Simulation summary

At the HISS level, an O vacancy–NH complex near the amorphous SiO₂/amorphous InGaZnO₄ interface (model 2) (5.7 Å into the amorphous SiO2 from interface 1) (remark: one site in one model; shallow levels aren't counted) shows a stable charge state across the a-InGaZnO₄ band gap of 0.00 e.